First-principles data

PBEsol gives a Geᵢ× center in Si₃CGe₂ [P3m1] (24 atoms/cell) (remark: doubtful: the cells may differ in a second way, such as a distortion that only some of them made, so their differences needn't come from the stated change) a density of states within about 0.4 eV of the Fermi level of 0.253 states/eV per atom.

HISS gives a Na_Ge center (site 2 of 3) in IrGe₄ [P3₁21] (1 in every 24 substituted) a density of states within about 0.4 eV of the Fermi level of 0.186 states/eV per atom.

HSE06 predicts that an Ir_Rh center in RhPt₃ [I4/mmm] (1 in every 8 substituted) has a density of states within about 0.4 eV of the Fermi level of 1.210 states/eV per atom.

v2-sregTM predicts that a neutral Bi vacancy in Sc4BiAs2 [P21/m] (28-atom cell) has a density of states within about 0.4 eV of the Fermi level of 0.720 states/eV per atom.

optB88-vdW gives a neutral Sb vacancy (site 2 of 5) in Ga6PSb5 [Pm] (24-atom cell) a density of states within about 0.4 eV of the Fermi level of 0.144 states/eV per atom.

AM05 gives palladium(II) selenide [P4₂/m] a density of states within about 0.4 eV of the Fermi level of 0.422 states/eV per atom.

r2SCAN gives a neutral Ta vacancy in Zr5TaSb2 [C2/c] (32-atom cell) a density of states within about 0.4 eV of the Fermi level of 0.889 states/eV per atom.

AM05 gives a Cu_Nb center in Nb₃S₄ [P6₃/m] (1 in every 12 substituted) a density of states within about 0.4 eV of the Fermi level of 0.407 states/eV per atom.

optB86b-vdW predicts that Cu2ZnAl2 [P2/c] has a density of states within about 0.4 eV of the Fermi level of 0.234 states/eV per atom.

PBEsol predicts that F substituting for O (next to 1 Sc and 2 V) in Sc2V3O8 [C2/m] (1 in 16) has a density of states within about 0.4 eV of the Fermi level of 0.477 states/eV per atom, a spin polarisation near the Fermi level of 64.11 %, a net spin moment of the cell of 10.61 μB and a largest spin moment on one atom of 1.410 μB.

PBEsol gives an Ag_V× center in quadruple perovskite AgCu₃V₄O₁₂ (40 atoms/cell) a density of states within about 0.4 eV of the Fermi level of 0.402 states/eV per atom.

r2SCAN gives a Vac_Sn× center (next to 4 Mg and 8 Sn) in MgSn₂ [R32] (24 atoms/cell) a density of states within about 0.4 eV of the Fermi level of 0.467 states/eV per atom.

HSE06 gives a Ga_Si center (next to 1 Mo, 5 Si, 2 V and 2 W) in ordered VW₀.₅Mo₀.₅Si₄ [P2/m] (1 in every 16 substituted) a density of states within about 0.4 eV of the Fermi level of 0.290 states/eV per atom.

PBEsol predicts that Pt₂Cu₄Al₉ [R3] has a density of states within about 0.4 eV of the Fermi level of 0.234 states/eV per atom.

optB88-vdW predicts that Ta2PdSe6 [C2/m] has a density of states within about 0.4 eV of the Fermi level of 0.179 states/eV per atom.

MGGAC predicts that a Zr_In× center in Zr₄InC₂S [P6̄m2] (32 atoms/cell) has a density of states within about 0.4 eV of the Fermi level of 0.393 states/eV per atom.

HISS gives In₂AlSb₃ [Cmc2₁] a density of states within about 0.4 eV of the Fermi level of 0.272 states/eV per atom.

r2SCAN gives a Bi_Ni center in HfNi₂Si₂ [I4/mmm] (x_Bi = 5.56%) a density of states within about 0.4 eV of the Fermi level of 0.444 states/eV per atom.

HSE06 predicts that Yb₄Os₇Ge₆ [Im3̄m] has a density of states within about 0.4 eV of the Fermi level of 0.583 states/eV per atom.

rVV10 gives a Ga_Sn center in UPt₂Sn [P6₃/mmc] (1 in every 8 substituted) a density of states within about 0.4 eV of the Fermi level of 1.317 states/eV per atom, a spin polarisation near the Fermi level of 44.96 %, a net spin moment of the cell of 16.77 μB and a largest spin moment on one atom of 1.828 μB.

PBEsol predicts that La₂Fe₂CoPtB₄ [C222] (remark: doubtful: it relaxed to a cell whose proportions differ from the given one's by over 8%) has a density of states within about 0.4 eV of the Fermi level of 0.487 states/eV per atom, a shear modulus (Hill average) of 83.01 GPa, a Young's modulus (Hill average) of 208.3 GPa, a highest zone-centre vibration of the computed cell of 694.0 cm⁻¹, an energy of mixing from LaFeCoB2 and LaFePtB2 in the I-4m2 structure of -6.330 meV/atom and a Poisson's ratio (Hill average) of 0.255.

PBEsol predicts that a Zn_Au center in Pd₂NiAu [P4/mmm] (1 in every 8 substituted) has a density of states within about 0.4 eV of the Fermi level of 1.126 states/eV per atom, a net spin moment of the cell of 9.944 μB and a largest spin moment on one atom of 0.831 μB.

r2SCAN gives an As_Ge center in Y₅Ge₃C [P6₃/mcm] (1 in every 12 substituted) a density of states within about 0.4 eV of the Fermi level of 0.453 states/eV per atom.

HSE06 predicts that a Mn_V center (site 1 of 3) in V₃RuRh₄ [Amm2] (1 in every 12 substituted) (remark: doubtful: the cells may be in different spin or electronic states, so their differences needn't come from the stated change) has a density of states within about 0.4 eV of the Fermi level of 0.477 states/eV per atom and a net spin moment of the cell of 16.62 μB.

HSE06 predicts that a Va_V× center in TiVAl₂ [P4/mmm] (36 atoms/cell) has a density of states within about 0.4 eV of the Fermi level of 0.472 states/eV per atom.

LDA predicts that an O_N center (next to 1 B) in La₂YNi₂B₂N₃ [I4/mmm] (1 in every 15 substituted) has a density of states within about 0.4 eV of the Fermi level of 0.400 states/eV per atom.

PBEsol predicts that a neutral Au vacancy in AuAg2In [I4/mmm] (36-atom cell) has a density of states within about 0.4 eV of the Fermi level of 0.296 states/eV per atom.

PBEsol predicts that Zr substituting for Ti (15-fold site) in Ti5Sn3 [P63/mcm] (1 in 20) has a density of states within about 0.4 eV of the Fermi level of 0.901 states/eV per atom.

HSE06 gives Ir2PdZn4 [I4/mmm] a density of states within about 0.4 eV of the Fermi level of 0.161 states/eV per atom.

mBEEF gives Nb₂CuAl₃ [P6₃/mmc] a density of states within about 0.4 eV of the Fermi level of 0.324 states/eV per atom.

HSE06 predicts that Nb5Au [P-1] has a density of states within about 0.4 eV of the Fermi level of 0.715 states/eV per atom.

r2SCAN gives a neutral Ge-on-C antisite (next to 1 C) in GeSi8C3 [Pmm2] (24-atom cell) a density of states within about 0.4 eV of the Fermi level of 0.072 states/eV per atom.